Calculated properties

Crystal & Symmetry & Functional & Formation energy per atom [eV/atom] \\
\hline
Cr2V4S9 & C2/c & r2SCAN meta-GGA & -1.14 \\
Mg$_{14}$ZnSi & Amm2, No. 38 & r2SCAN meta-GGA & 0.03 \\